First-principles data

Compound	Space group	Case	Method	Remark	Result
monoclinic Ga3Al2As2Sb3	Cm	neutral antimony on the aluminum site (Sb_Al) (next to 4 Sb), 30-atom supercell	DFT (r2SCAN)	doubtful	M_tot per cell 0.249 μB; largest local magnetic moment (spin contribution) 0.052 μB
hexagonal W3MoSe8	P-6m2	neutral tungsten-site vacancy (V_W) (site 2 of 2), 36-atom supercell	r2SCAN+D3(BJ)	doubtful	M_tot per cell 0.000 μB
tetragonal ZrO2 (zirconia)	P42/nmc	bismuth incorporated on the zirconium sublattice (Bi_Zr), 1 out of 8	DFT (PBE)	-	M_tot per cell 1 μB; largest local magnetic moment (spin contribution) 0.174 μB
TiO2	Pnma	F substituting for O (3-fold site), 12.5% F	RPBE	doubtful: the moment doesn't fit the electron count, so bands are partly filled on this k-mesh	M_tot per cell 0.750 μB; largest local magnetic moment (spin contribution) 0.331 μB
trigonal Sn2Ge3Si3	P3m1	indium incorporated on the germanium sublattice (In_Ge) (site 3 of 3), 1 out of 12	r2SCAN+D3(BJ)	doubtful	M_tot per cell 0.404 μB; largest local magnetic moment (spin contribution) 0.024 μB
orthorhombic strontium hydride	-	lanthanum incorporated on the strontium sublattice (La_Sr), 1 out of 8	DFT (PBEsol)	doubtful	M_tot per cell 0.264 μB; largest local magnetic moment (spin contribution) 0.041 μB
K2NaCl3	P-3m1	Se substituting for Cl (next to 6 K), under +1.5% of biaxial strain in the (0001) plane ({111} on the underlying cubic axes), 16.7% Se	SCAN	-	M_tot per cell 1 μB; largest local magnetic moment (spin contribution) 0.429 μB
hexagonal SnC (tin carbide)	P63mc	neutral tin-site vacancy (V_Sn) (site 2 of 2), 32-atom supercell	DFT (r2SCAN)	-	M_tot per cell 2.057 μB; largest local magnetic moment (spin contribution) 0.401 μB